Simulation summary

r2SCAN+rVV10 run on P4_2/mnm magnesium fluoride (100) on P4_12_12 tellurium dioxide (101) finished: work of separation = 0.434 J/m², shortest distance across = 2.09 Å, interface dipole = 0.855 eV
derived from HSE06 and from an estimate of the branch point (r2SCAN) run on Mg3Se2S (space group Cc) finished: shifted height of the branch point above the conduction-band bottom = -1.408 eV
r2SCAN+rVV10 with HSE06 band edges run on P42/mnm MgF2(100) on P-3m1 PtS2(0001) finished: valence offset (film less substrate) = -5.24 eV, conduction offset (film less substrate) = 3.20 eV
r2SCAN+rVV10 run on Fm-3m strontium fluoride (111) on P6_3/mmc indium monoselenide (0001) finished: work of separation = 0.302 J/m², shortest distance across = 3.46 Å, interface dipole = 0.00682 eV
r2SCAN+rVV10 run on P-3m1 TiS2(0001) on Fd-3m C(111) finished: shortest distance across = 1.88 Å
r2SCAN+rVV10 run on F-43m cadmium selenide (110) on Ia-3 gadolinium oxide (110) finished: work of separation = 0.679 J/m², shortest distance across = 2.17 Å, interface dipole = 2.01 eV
r2SCAN+rVV10 run on Fdd2 gold(III) oxide (010) on R-3m yttrium oxyfluoride (0001), lattice match 2 finished: work of separation = 0.796 J/m², shortest distance across = 2.02 Å, interface dipole = 1.29 eV
r2SCAN with HSE06 band edges run on RuTa/a-ZrO2 gate stack (remark: a learned potential made the glass; doubtful) finished: hole barrier = 3.79 eV
r2SCAN+rVV10 run on C1 V4 (space group I4_1/amd), partner: Mg(0001), face: (1 0 1) finished: work of adhesion to Mg(0001) by r2SCAN+rVV10 = 2.75 J/m²
r2SCAN+rVV10 run on Cmc2_1 barium magnesium fluoride (010) on I-42d copper gallium diselenide (101), lattice match 2 finished: work of separation = 0.215 J/m², shortest distance across = 2.26 Å, interface dipole = -0.219 eV
r2SCAN+rVV10 run on MoxW1−xTe2 (x = 0.5)/SiH van der Waals heterostructure finished: binding energy = 9.74 meV/Å², spacing = 2.94 Å, interface dipole = 0.0189 eV
r2SCAN+rVV10 run on F-43m zinc selenide (110) on Pnma calcium titanate (010), lattice match 4 finished: work of separation = 0.484 J/m², shortest distance across = 1.96 Å, interface dipole = 2.02 eV
r2SCAN+rVV10 run on I4/mmm In(001) on Cmcm NbB(010) finished: work of separation = 3.49 J/m², shortest distance across = 2.83 Å, contact potential = -0.202 eV
r2SCAN+rVV10 run on P6/mmm YSi2(11-20) on I-42d CuAlTe2(110), fit 2 finished: shortest distance across = 2.29 Å, interface dipole = -0.663 eV
r2SCAN+rVV10 with HSE06 band edges run on Fm-3m lead selenide (100) on I4/mmm Ca4Sb2O(001) finished: valence offset (film less substrate) = -0.145 eV, conduction offset (film less substrate) = -1.20 eV
r²SCAN run on V3W/a-HfO2 gate stack (remark: a learned potential made the glass) finished: work function of the parted electrode = 3.90 eV, unrelaxed work of separation = 3.48 J/m²